First-principles data

GdScO3 (space group Pnma), (100) surface, 5.8 Å film by DFT (PBE) → surface formation energy 1.11 J/m²
VNiSi (space group F-43m), (110) surface, 5.8 Å film by WC (remark: doubtful: it includes the strain energy of another functional's geometry) → surface formation energy 2.33 J/m²
Ta3CN2 (010) surface (space group No. 8), 8.9 Å thin film by SevenNet-l3i5 (machine-learned potential) → surface formation energy 2.54 J/m²
face-centered cubic Pd (111) surface, 4.5 Å thin film by DFT (PBE) → surface formation energy 1.36 J/m² [experiment: Pd (fcc, Fm-3m): mean surface energy 2.1 J/m²]
TiPtSi (space group Pnma), (010) surface, 7.6 Å film by DFT (PBE) (remark: doubtful: it includes the strain energy of another functional's geometry) → surface formation energy 2.24 J/m²
Ni3AuIn2 (100) surface (space group No. 107), 3.9 Å thin film by DFT (PBEsol) → surface formation energy 1.32 J/m²
L12 Fe3Pt (space group Pm-3m), (111) surface, 4.2 Å film by DFT (PBEsol) → surface formation energy 2.25 J/m²
In2GaP3 (11-20) surface (space group No. 156), 6.1 Å thin film by r2SCAN meta-GGA → surface formation energy 0.77 J/m²